Calculated properties

gaseous BaMe⁺, singlet, cation of: methylbarium / ωB97X-D3(BJ) / q_Hirshfeld(Ba) 1.35 e / net Hirshfeld charge on the Me ligand -0.35 e